Calculated properties

When Ni incorporated on the Zn sublattice in brannerite-type zinc metavanadate (C2/m) is calculated with HSE, the (+/0) charge transition level above the VBM is 0.55 eV, the (+/0) charge transition level below the CBM is 3.43 eV, the (0/-) charge transition level above the VBM is 3.07 eV and the (0/-) charge transition level below the CBM is 0.91 eV. When Mn incorporated on the Mg sublattice in CaMgSi₂O₆ (calcium magnesium disilicate) (C2/c) (defect formation energy minimized over growth conditions) is calculated with r2SCAN with HSE06 band edges (remark: further charges may be stable; Its formation energy is below zero at every Fermi level, so either the crystal takes up this defect in bulk, or a competing phase that would limit it isn't listed), the ΔEf(q = +2) with the Fermi energy at the VBM is -3.48 eV, the ΔEf(q = +1) with the Fermi energy at the VBM is -2.87 eV, the ΔEf(q = 0) with the Fermi energy at the VBM is -0.34 eV and the ΔEf(q = -1) with the Fermi energy at the VBM is 6.47 eV. We ran r2SCAN+rVV10 with HSE06 band edges on the I self-interstitial in Tl₂Rb₃I₅ (C2/m) and found that its ZPL of the conduction-band-to-defect transition (initial charge state 0) is 1.90 eV, its E_rel (e⁻ capture at q = 0) is 0.88 eV, its ⟨ħω⟩ (e⁻ capture, initial q = 0) is 12 meV, its configuration-coordinate crossing-point barrier for electron capture by the 0 charge state is 0.30 eV, its peak photon energy emitted if electron capture by the 0 charge state is radiative is 1.03 eV and its luminescence band width at room temperature for capture of an electron by the defect with charge 0 is 0.51 eV. When the (010) surface of Ti3SiC (Cmcm) (ending in 2 Ti over Ti) is calculated with r²SCAN, the E_vac − EF is 3.8 eV.